First-principles data

GGA-PBEsol run on α-cristobalite SiO₂(101) slab bearing 4.9 single silanols (≡Si-OH) per square nanometer of surface, band of the Si-O stretch of OH bonded to Si (mixed with the motion of the slab's own bonds; bend of OH bonded to Si; the lower in wavenumber of 2 such; one mode per cell) at the reacting site after the step O-HfI3* + H2S → O-HfI2(SH)* + HI (earlier: HfI4 binds at O-H and loses I as HI), slab model with a cell area of 1.6 nm² (remark: the product may have lower forms) finished: mean length of the bonds involved in the stretch = 1.624 Å